formula	symmetry	method	average volume per atom [Å^3/atom]
SnAl₂MgN₄	Pmn2₁	r²SCAN	12.0
1T-ZrSe2	P-3m1	r²SCAN+rVV10	25.6
YAgGa	C2/m	r²SCAN	21.0
AlBiO₄	Cmmm	r²SCAN	11.2